DFT results

Experimentally, AlNi3 (Pm-3m) has a band gap of 0 eV (Cu3Au type, a metal, no gap). According to GGA-PBEsol, L12 AlNi3 has a calculated band gap of 0.00 eV.